NaLiIn2Se4 (space group I-4) by PBEsol → elastic constant C13 28.10 GPa, elastic constant C33 34.24 GPa, elastic constant C44 15.38 GPa, VRH Poisson's ratio 0.364, isotropic aggregate V_P 3.190 km s⁻¹, speed of sound (shear waves, polycrystal) 1.476 km s⁻¹
Zn3SeTe2 (space group P63mc) by PBEsol → elastic constant C13 30.32 GPa, elastic constant C33 106.6 GPa, elastic constant C44 20.32 GPa, VRH Poisson's ratio 0.301, isotropic aggregate V_P 3.917 km s⁻¹, speed of sound (shear waves, polycrystal) 2.088 km s⁻¹
AgCu2Pt (space group P-6m2) by PBEsol → elastic constant C13 109.7 GPa, elastic constant C33 276.9 GPa, elastic constant C44 43.67 GPa, VRH Poisson's ratio 0.340, isotropic aggregate V_P 4.480 km s⁻¹, speed of sound (shear waves, polycrystal) 2.204 km s⁻¹
rhombohedral CdB₂PbO₆ (space group R3̄, rhombohedral) by HSE06 → elastic constant C13 91.56 GPa, elastic constant C33 146.8 GPa, elastic constant C44 43.62 GPa, VRH Poisson's ratio 0.325, isotropic aggregate V_P 5.631 km s⁻¹, speed of sound (shear waves, polycrystal) 2.869 km s⁻¹
rhombohedral LaPd₂Al (space group R3̄m, rhombohedral) by PBEsol → elastic constant C13 68.41 GPa, elastic constant C33 114.2 GPa, elastic constant C44 26.25 GPa, VRH Poisson's ratio 0.344, isotropic aggregate V_P 4.189 km s⁻¹, speed of sound (shear waves, polycrystal) 2.045 km s⁻¹
tetragonal NaCd₂GaSe₄ (space group I4̄, tetragonal) by PBEsol → elastic constant C13 38.25 GPa, elastic constant C33 59.61 GPa, elastic constant C44 13.48 GPa, VRH Poisson's ratio 0.375, isotropic aggregate V_P 3.527 km s⁻¹, speed of sound (shear waves, polycrystal) 1.577 km s⁻¹
tetragonal ScGaAl₂N₄ (space group P4̄2m, tetragonal) by PBEsol → elastic constant C13 151.6 GPa, elastic constant C33 244.3 GPa, elastic constant C44 109.2 GPa, VRH Poisson's ratio 0.314, isotropic aggregate V_P 8.387 km s⁻¹, speed of sound (shear waves, polycrystal) 4.371 km s⁻¹
rhombohedral Ca₄P₂ClI (space group R3̄m, rhombohedral) by PBEsol → elastic constant C13 21.13 GPa, elastic constant C33 55.71 GPa, elastic constant C44 20.75 GPa, VRH Poisson's ratio 0.245, isotropic aggregate V_P 4.773 km s⁻¹, speed of sound (shear waves, polycrystal) 2.772 km s⁻¹